V2Ga (I4/mmm) was studied in hybrid DFT (HSE06), where its computed band gap equals 0.0 eV.
VNb3C2P2 (P3m1) was studied in DFT (LDA), where its density of states within about 0.2 eV of the Fermi level equals 0.395 states/eV per atom.
Within DFT-PBEsol, ordered Ba1.5Sr0.5AuO2I (Cm) is found to have a bulk modulus of 44 GPa.
Within rVV10, CaMnBr5Cl (P1) is found to have a shear modulus (Hill average) of 6.26 GPa, a Young's modulus (Hill average) of 16.52 GPa, a highest zone-centre vibration of the computed cell of 291.6 cm⁻¹, a largest spin moment on one atom of 2.913 μB, an energy of mixing from CaMnCl6 and CaMnBr6 in the C2 structure of -4.636 meV/atom and a Poisson's ratio (Hill average) of 0.319.
Ti3Ru3GeSi2 (P-62m) was studied in PET-OMat-S (machine-learned potential), where its volume equals 15 Å³/atom.
trigonal Se (P3121) (-1% biaxial strain in the (0001) plane) was studied in DFT (LDA) (remark: doubtful: it relaxed to a cell whose proportions differ from the given one's by over 8%), where its energy relative to the unstrained cell equals 1.044 meV/atom and its mean in-plane stress, positive in tension equals -0.491 GPa.
Within HSE06+D3(BJ), BeZnS2 (P-4m2) (external pressure of 6 GPa) is found to have a computed smallest direct gap of 4.056 eV.
ordered Cd0.25Hg0.5Zn0.25Te0.5S0.5 (Cm) was studied in DFT (LDA) (remark: doubtful: it includes the strain energy of another functional's geometry), where its energy of mixing from CdHg2ZnTe4 and CdHg2ZnS4 in the Cm structure equals 48.12 meV/atom.
hexagonal InGaO3 (P63/mmc) (-1.5% uniaxial strain along [11-20]) was studied in DFT (r2SCAN), where its lowest optical phonon at the zone centre (negative if imaginary) equals 85.57 cm⁻¹, its mean electronic relative permittivity equals 4.080 and its long-wavelength refractive index (mean over directions) equals 2.020.
Within optB86b-vdW, CaCdBi (I4/mmm) is found to have a density of states within about 0.2 eV of the Fermi level of 0.259 states/eV per atom.
ordered Ba0.5Sr0.5Pb2Te3 (C2/m) was studied in DFT-PBEsol (remark: doubtful), where its electron effective mass equals 0.16 m_e.
Within DFT (r2SCAN), AgAuCdGeTe4 (I-4) is found to have a lattice constant a of 6.403 Å, a lattice constant c of 12.48 Å, a density of 6.492 g/cm³ and a mean distance to the nearest neighbour of 2.695 Å.
BaCuYSe3 (P21/m) was studied in DFT-PBEsol, where its formation energy equals -1.6 eV/atom.
Within TM, Zr3Mg2 (R-3m) is found to have a volume of 22 Å³/atom.
Within hybrid DFT (HSE06), ordered In0.6Ga0.2Al0.2N (R3m) is found to have a computed band gap of 1.3 eV.
Within DFT-PBEsol, NbIrZn (Cmcm) is found to have a formation energy of -0.4 eV/atom.
NbZn2Al (P4/mmm) was studied in DFT-PBEsol, where its elastic constant C13 equals 86.87 GPa, its elastic constant C33 equals 236.8 GPa, its elastic constant C44 equals 103.9 GPa, its Poisson's ratio (Hill average) equals 0.230, its longitudinal speed of sound in a polycrystal equals 6.085 km/s and its transverse speed of sound in a polycrystal equals 3.603 km/s.
CaAuN (P42/mmc) was studied in PET-MAD-S 1.6 (machine-learned potential), where its formation energy equals -0.5 eV/atom.
MgPb3S4 (P3m1) was studied in hybrid DFT (HSE06), where its computed band gap equals 1.8 eV.
ordered In0.5Ga0.5N (I-42d) (ε_biax = +1% in the (001) plane) was studied in DFT (r2SCAN), where its energy relative to the unstrained cell equals 1.454 meV/atom and its mean in-plane stress, positive in tension equals 1.843 GPa.
Ga3AlN3As (Pm) (+2.4% biaxial (001) strain at constant perpendicular cell length) was studied in DFT-PBEsol, where its computed band gap equals 0.0 eV.
Within DFT (r2SCAN), HfIr2In (P4/mmm) is found to have a resistivity times mean free path, ρλ (in the basal plane) of 56.95 10⁻¹⁶ Ω m² and a resistivity times mean free path, ρλ (along c) of 6.561 10⁻¹⁶ Ω m².
Within DFT (r2SCAN), ordered Ga0.6Al0.4P (R3m) (remark: without LO-TO splitting) is found to have a highest zone-center phonon of 472 cm-1.
Within rev-vdW-DF2, Ni2AuCu (C2/m) (remark: doubtful) is found to have a density of states within about 0.4 eV of the Fermi level of 1.201 states/eV per atom.